Computed values

According to PBEsol (partly with r2SCAN force constants) + T-matrix and Boltzmann transport, interstitial C in β-Si3N4 in P63/m (charge -2, no free-carrier scattering, 1e20 defects/cm³, averaged over directions) (remark: the same calculation in r2SCAN missed its lab check on dopants that give free carriers; the defect's scattering is probably a little low; this method makes the pure crystal's conductivity far too high) has an added thermal resistivity at 300 K of 7.4 m K/kW.